We ran r2SCAN on YNiO3 in Pnma and found that its energy gain of the most stable spin configuration, collinear or otherwise, over ferromagnetic alignment is 0.0 meV per magnetic atom.